- Y$_{6}$In$_{2}$O (Fm$\bar{3}$m): DFT (PBEsol) G 39 GPa, E 99 GPa
- Rh$_{2}$CdGe (110) (P4/mmm): r2SCAN meta-GGA surface formation energy 1.35 J/m^2
- Ga$_{3}$O$_{3}$N (R$\bar{3}$m): r2SCAN meta-GGA volume 10.3 Å³ per atom
- ilmenite-type TlSbO$_{3}$: r2SCAN meta-GGA r2SCAN electronic dielectric constant 4.24
- SmBi$_{3}$O$_{6}$ (Ia$\bar{3}$): r2SCAN meta-GGA calculated density 8.58 g/cm3, decomposition energy (negative if stable) 78 meV atom⁻¹
- Rh$_{3}$Cu$_{5}$ (R$\bar{3}$m): r2SCAN meta-GGA ΔE$_{f}$ 0.05 eV atom⁻¹
- discandium carbide (10$\bar{1}$4) (R$\bar{3}$m): r2SCAN meta-GGA WF 3.11 eV
- DyPt2Si2 (No. 129): r2SCAN meta-GGA G 41 GPa, E 114 GPa
- CaMg$_{8}$Pd$_{4}$ (I4/mmm): r2SCAN meta-GGA bulk modulus B 69 GPa
- Dy$_{2}$InTe (P4/mmm): r2SCAN meta-GGA calculated density 8.68 g/cm3, decomposition energy (negative if stable) 239 meV atom⁻¹, total density of states (TDOS) at E$_{F}$ 0.60 per eV per atom
- KCr$_{3}$O$_{8}$ (C2/m): HSE06 hybrid DFT calculated smallest direct band-gap energy E$_{g}$,dir 3.38 eV, calculated density 2.91 g/cm3, decomposition energy (negative if stable) 6 meV atom⁻¹
- ScZr$_{2}$N$_{2}$ (Immm): r2SCAN meta-GGA G 99 GPa, E 246 GPa